First-principles data

At the DFT (PBEsol) level, a (110) film of LiAg (about 11 Å thick, with Y for the outermost Li) shows an electronic density of states near the Fermi level (within about 0.2 eV) of 0.688 states/eV per atom.

At the WC level, Ni2Ge3 in P-3m1 shows an electronic density of states near the Fermi level (within about 0.2 eV) of 0.549 states/eV per atom.

According to DFT-LDA, a two-dimensional structure of CuSnO2 in P4mm (1L nanosheet) (remark: doubtful) has an electronic density of states near the Fermi level (within about 0.2 eV) of 0.233 states/eV per atom.

According to DFT (PBEsol), ordered CuIn0.5Al1.5 in Fmm2 has an electronic density of states near the Fermi level (within about 0.2 eV) of 0.349 states/eV per atom.

At the DFT (PBE) level, the (110) surface of TiCo2Hg in Fm-3m (6.4 Å film) shows an electronic density of states near the Fermi level (within about 0.2 eV) of 0.850 states/eV per atom.

According to DFT (PBEsol), the MoCo2B4(001) surface in Immm (18.5 Å slab) has an electronic density of states near the Fermi level (within about 0.2 eV) of 0.348 states/eV per atom.

At the RPBE level, the (11-20) surface of NbSi2C3 in P3m1 (9.4 Å film) shows an electronic density of states near the Fermi level (within about 0.2 eV) of 0.247 states/eV per atom.

At the WC level, a (110)-oriented slab of NiAl (around 12 angstroms thick, outermost aluminum swapped out for iron) shows an electronic density of states near the Fermi level (within about 0.2 eV) of 0.665 states/eV per atom, a spin polarization near the Fermi level of -39.84 % and a maximum local spin moment of 3.029 Bohr magnetons.

At the DFT (r2SCAN) level, ordered Zr0.5Ti0.5Si in Pmn2_1 shows an electronic density of states near the Fermi level (within about 0.2 eV) of 0.266 states/eV per atom, a Voigt–Reuss–Hill shear modulus of 101.7 GPa and a polycrystalline Young's modulus (Hill) of 249.1 GPa.

According to DFT (PBEsol), the CrB-type CaSi(100) surface (9.0 Å slab) has an electronic density of states near the Fermi level (within about 0.2 eV) of 0.547 states/eV per atom.

At the DFT (PBE) level, the (001) surface of In in Im-3m (17.2 Å film) shows an electronic density of states near the Fermi level (within about 0.2 eV) of 0.491 states/eV per atom.

According to optB88-vdW, the TiTaCAl(11-20) surface in R3m (7.7 Å slab) has an electronic density of states near the Fermi level (within about 0.2 eV) of 0.622 states/eV per atom.

According to rev-vdW-DF2, MoReS4 in Pm has an electronic density of states near the Fermi level (within about 0.2 eV) of 0.483 states/eV per atom.

At the DFT (PBE) level, TaTiSi2 in Cmmm shows an electronic density of states near the Fermi level (within about 0.2 eV) of 0.543 states/eV per atom.

At the DFT (PBEsol) level, the HfZrNbN3(010) surface in Imm2 (8.9 Å slab) shows an electronic density of states near the Fermi level (within about 0.2 eV) of 0.407 states/eV per atom.

According to DFT-LDA, a (111)-oriented slab of Al3Co (around 11 angstroms thick, outermost aluminum swapped out for indium) (remark: doubtful) has an electronic density of states near the Fermi level (within about 0.2 eV) of 0.470 states/eV per atom.

According to rev-vdW-DF2, a two-dimensional structure of HfSnSe4 in P2/m (1L nanosheet) has an electronic density of states near the Fermi level (within about 0.2 eV) of 0.224 states/eV per atom.

At the DFT-LDA level, the ThCr2Si2-type BaRh2As2(101) surface in I4/mmm (7.7 Å slab) shows an electronic density of states near the Fermi level (within about 0.2 eV) of 0.285 states/eV per atom.

At the DFT-LDA level, the (100) surface of B19 TiPt in Pmma (13.7 Å film) shows an electronic density of states near the Fermi level (within about 0.2 eV) of 1.019 states/eV per atom.

According to DFT (PBEsol), a (11-20)-oriented slab of TaN (around 10 angstroms thick, outermost tantalum swapped out for niobium) has an electronic density of states near the Fermi level (within about 0.2 eV) of 0.434 states/eV per atom.

According to DFT (PBEsol), the Fe2ZrSi2(100) surface in I4/mmm (7.6 Å slab) (remark: doubtful) has an electronic density of states near the Fermi level (within about 0.2 eV) of 0.953 states/eV per atom.

According to DFT-LDA, a two-dimensional structure of PtSTe in P6_3mc (3-layer slab) has an electronic density of states near the Fermi level (within about 0.2 eV) of 0.599 states/eV per atom.

According to DFT (PBEsol), a (100) film of Au5Ag (about 14 Å thick ({111} on the underlying cubic axes), with Pd for the outermost Au) (remark: doubtful) has an electronic density of states near the Fermi level (within about 0.2 eV) of 0.527 states/eV per atom.

According to DFT (PBE), ZrNbCN in P3m1 has an electronic density of states near the Fermi level (within about 0.2 eV) of 0.195 states/eV per atom.